First-principles data

YAgS2 [C2]; rVV10 (remark: doubtful: it includes the strain energy of another functional's geometry); formation energy -1.45 eV atom⁻¹
VInF3 [Pm-3m]; r2SCAN meta-GGA; formation energy -2.52 eV atom⁻¹